Simulation summary

When initially bare diamond(100), with symmetric dimers (2×1), after adsorbing 11.9 HF per nm² (surface area of 1.01 nm² per cell) is calculated with r2SCAN+rVV10 (remark: from a provisional projection; r2SCAN+rVV10's magnetism here may be an artefact), the ICOHP_avg,before of retained C–C back bonds for surface C that ends up bonded to 1 added F is -12.84 eV and the final-state average ICOHP of the unbroken back bonds to C of surface C atoms having 1 added F neighbours is -10.34 eV.